Simulation summary

## Cu2VTe3Se in Cm
OFR2 results
density of states within about 0.2 eV of the Fermi level: 0.631 states/eV per atom

## WCo$_{4}$Ga$_{3}$ in P4/mmm
OFR2 results
density of states within about 0.2 eV of the Fermi level: 0.602 states/eV per atom

## MnRh in Pm-3m
PBEsol+SOC results
density of states within about 0.2 eV of the Fermi level: 0.797 states/eV per atom
largest spin moment on one atom: 3.447 μB
largest orbital moment on one atom, in size: 0.025 μB
experimental value: MnRh (tetragonal CuAu (L1_0) type, P4/mmm): ordered moment = 2.3 μB (for Mn, 77 K, neutron diffraction)

## BaIrRhO$_{6}$ in P312, at 8 GPa
vdW-DF-C09 results
remark: doubtful: the average over energy may be far from the value at the Fermi level itself, and can even change the other way
density of states within about 0.2 eV of the Fermi level: 0.587 states/eV per atom

## LuGeSi in Cmcm, at the lattice parameters of YGeSi
LDA+U results
density of states within about 0.2 eV of the Fermi level: 0.409 states/eV per atom

## TiCu$_{5}$As in P4/mmm, at the lattice parameters of TiNi$_{5}$As
DFT (PBEsol) results
density of states within about 0.2 eV of the Fermi level: 0.640 states/eV per atom

## Pt3Cu4 in R3m, +3% biaxial strain in the (10-10) plane
optPBE-vdW results
density of states within about 0.2 eV of the Fermi level: 0.513 states/eV per atom

## Mn$_{5}$Fe$_{2}$Co$_{3}$ in P4/mmm, under biaxial strain of -1% in the (100) plane
DFT (PBEsol) results
remark: doubtful: the average over energy may be far from the value at the Fermi level itself, and can even change the other way
density of states within about 0.2 eV of the Fermi level: 0.964 states/eV per atom